DFT results

Sb<sub>2</sub>AsS<sub>2</sub> (C2/m); r2SCAN+rVV10; ρ 5.18 g/cm³; formation energy with respect to competing phases -9 meV atom⁻¹; E<sub>coh</sub> per atom 3.19 eV atom⁻¹; vs measured: density = 5.21 g/cm³ (paakkonenite)
CaGeO3 (Cmcm); r2SCAN+rVV10; ρ 5.18 g/cm³; formation energy with respect to competing phases 78 meV atom⁻¹; E<sub>coh</sub> per atom 5.46 eV atom⁻¹; vs measured: CaGeO3 (perovskite, Pnma): density = 5.17 g/cm³
HfV<sub>3</sub>O<sub>9</sub> (Cc); r2SCAN+U; ρ 3.61 g/cm³; formation energy with respect to competing phases 51 meV atom⁻¹
Mn3Ni12Cu (P4/mmm); r2SCAN; ρ 8.77 g/cm³; formation energy with respect to competing phases 17 meV atom⁻¹; E<sub>coh</sub> per atom 4.46 eV atom⁻¹; density of states at the Fermi energy 0.62 per eV per atom
AgZn<sub>2</sub>O(BO<sub>3</sub>) (P2<sub>1</sub>/c); r2SCAN+rVV10; ρ 4.79 g/cm³; formation energy with respect to competing phases 103 meV atom⁻¹; E<sub>coh</sub> per atom 4.64 eV atom⁻¹
Gd<sub>11</sub>Al<sub>20</sub>SbO<sub>48</sub> (F222); r2SCAN; ρ 5.91 g/cm³; formation energy with respect to competing phases 17 meV atom⁻¹; E<sub>coh</sub> per atom 6.61 eV atom⁻¹
Sm3Ru (Pnma); r2SCAN; ρ 8.15 g/cm³; formation energy with respect to competing phases -3 meV atom⁻¹; density of states at the Fermi energy 0.79 per eV per atom
UNiIr (Imma); r2SCAN; ρ 16.76 g/cm³; formation energy with respect to competing phases -33 meV atom⁻¹; E<sub>coh</sub> per atom 6.27 eV atom⁻¹; density of states at the Fermi energy 1.08 per eV per atom
CoTeO3 (Pnma); r2SCAN+U+rVV10; ρ 6.51 g/cm³; formation energy with respect to competing phases 21 meV atom⁻¹
Ag8RuV7F48 (R-3); r2SCAN; ρ 4.14 g/cm³; formation energy with respect to competing phases 0 meV atom⁻¹; E<sub>coh</sub> per atom 4.10 eV atom⁻¹
Sc<sub>2</sub>OsPt (Fm-3m); r2SCAN; ρ 11.70 g/cm³; formation energy with respect to competing phases 44 meV atom⁻¹; E<sub>coh</sub> per atom 6.38 eV atom⁻¹; density of states at the Fermi energy 0.21 per eV per atom
Hf2GeC (P63/mmc); r2SCAN; ρ 11.59 g/cm³; formation energy with respect to competing phases 24 meV atom⁻¹; E<sub>coh</sub> per atom 6.94 eV atom⁻¹; density of states at the Fermi energy 0.35 per eV per atom
La4ZrN4 (P-3m1), no spin; r2SCAN; ρ 6.88 g/cm³; E<sub>coh</sub> per atom 5.93 eV atom⁻¹; density of states at the Fermi energy 0.399 per eV per atom
AgHg2InTe4 (I-42m); r2SCAN+rVV10; ρ 6.89 g/cm³; formation energy with respect to competing phases 0 meV atom⁻¹; E<sub>coh</sub> per atom 2.39 eV atom⁻¹
La2RhAu (P21/m); r2SCAN; ρ 9.23 g/cm³; formation energy with respect to competing phases 4 meV atom⁻¹; E<sub>coh</sub> per atom 5.03 eV atom⁻¹; density of states at the Fermi energy 0.70 per eV per atom
BaMgIn11 (C2/m); r2SCAN+rVV10; ρ 6.74 g/cm³; formation energy with respect to competing phases 53 meV atom⁻¹; E<sub>coh</sub> per atom 2.72 eV atom⁻¹; density of states at the Fermi energy 0.39 per eV per atom